compound; system; functional; remark; ¹⁷O QCC (C_Q) [MHz]
InGaZnO4 in the amorphous phase; "O atom (bonded to 3 In and 1 Zn; 2.58 Å from the defect) at an O vacancy holding one H (charge +1; as H on metal; the missing O was bonded to 2 In and 2 Zn; nearest metals In at 2.0 Å, Zn at 2.2 Å, Zn at 2.2 Å, In at 2.6 Å and Zn at 3.2 Å)"; HSE06 on r2SCAN geometries; "such values missed their lab check; a learned potential made the glass; the sign means little, as η is near 1"; 2.52